Calculated properties

[DFT-r2SCAN] zircon-type ZrSiO4, (110) biaxial strain, ε∥ = +2%, ε⊥ = 0: strain energy Es = 13.42 meV/atom, ⟨σ∥⟩ (tension positive) = 9.923 GPa